Compound  Symmetry  Method  Remark  Surface formation energy [J m-2]
(110) orthorhombic BeP2Si surface  Pna2_1, orthorhombic  r2SCAN  may be polar  1.26